alpha-gallium nitride, B–Mg defect pair (B_Ga–Mg_Ga), defect charge 0, C1 point symmetry by DFT-r2SCAN -> average distance between the defect B atom and 2 neighboring N atoms 1.510 angstrom, net spin magnetic moment 1 μ_B